Computed values

1. F- and NH-terminated amorphous Si3N4 (4.3 and 4.3 per nm², respectively), F atom (bonded to W; one of 6 alike) of intact adsorbed WF6, coverage 0.86 × 10¹⁴ cm⁻²: r2SCAN+rVV10 (remark: one small patch, and a learned potential made the glass; the surface is metastable, as it has a lower form; at best metastable, as a reacted form is lower) bond length F-W 1.85 Å, height above the adsorbate-free surface's top heavy atom 3.0 Å